Simulation summary

With LAK on r²SCAN geometries, we obtain for a Zn atom (neighbours O at 2.02, 2.06, 2.07 and 2.12 Å; H at 1.72 Å; nearest metal Zn at 2.82 Å; 1.72 Å from the defect) at an O vacancy holding one H (charge +1; as H on metal; the missing O was bonded to 2 Ga and 1 Zn; nearest metals Ga at 1.8 Å, Ga at 2.0 Å, Zn at 2.7 Å, Zn at 2.9 Å and Zn at 3.2 Å) in non-crystalline InGaZnO4 formed by cooling at 3 kelvin per picosecond (remark: such values missed their lab check; a learned potential made the glass) a nuclear quadrupole coupling constant C_Q of ⁶⁷Zn of 17.9 MHz and an asymmetry parameter of the nuclear quadrupole interaction of 0.25.
Calculations on a Zn atom (bonded to 4 O; 3.47 Å from the defect) at an O vacancy holding one H (charge +1; as H on metal; the missing O was bonded to 1 In and 3 Zn; nearest metals Zn at 1.8 Å, In at 2.1 Å, Zn at 2.3 Å, Zn at 2.5 Å and Zn at 3.6 Å) in amorphous In-Ga-Zn-O (In:Ga:Zn = 1:1:2) with HSE06 on r²SCAN geometries (remark: such values missed their lab check; a learned potential made the glass) yield a nuclear quadrupole coupling constant C_Q of ⁶⁷Zn of -21.6 MHz.
Calculations on a Zn atom (bonded to 4 O; 3.45 Å from the defect) at an O vacancy (charge +2; the missing O was bonded to 2 In and 2 Zn; nearest metals Zn at 2.1 Å, In at 2.4 Å, In at 2.5 Å, Zn at 2.5 Å and In at 3.2 Å) in amorphous In-Ga-Zn-O (In:Ga:Zn = 3:1:2) with r²SCAN (remark: such values missed their lab check; a learned potential made the glass) yield a nuclear quadrupole coupling constant C_Q of ⁶⁷Zn of 22.6 MHz and an asymmetry parameter of the nuclear quadrupole interaction of 0.63.